Formula; Space group; Case; Theory; Result
ZnWO₄(010) surface; #14; t_film = 4.7 Å; HSE06; calculated minimum direct band gap 4.565 eV
Cd₄At₇Cl; #1; -; HSE06; formation enthalpy -0.98 eV atom⁻¹